First-principles data

r²SCAN+U predicts that beta-MnTe2O5 has a square root of the a-axis mean-square displacement of Mn at 298 K of 0.100 Å, a b-axis RMS displacement of Mn at 298 K of 0.094 Å, an rms displacement of Mn along c at 298 K of 0.090 Å, a square root of the a-axis mean-square displacement of Te at 298 K of 0.085 Å, a b-axis RMS displacement of Te at 298 K of 0.088 Å and an rms displacement of Te along c at 298 K of 0.100 Å.

r²SCAN + spin-orbit coupling gives n-type carriers in triclinic Al2Si2O5(OH)4 (P1, no. 1) a thermopower at 300 K for a doping level of 1e+18 cm⁻³ of -401 uV/K, a thermopower at 300 K for a doping level of 1e+19 cm⁻³ of -210 uV/K and a thermopower at 300 K for a doping level of 1e+20 cm⁻³ of -67 uV/K.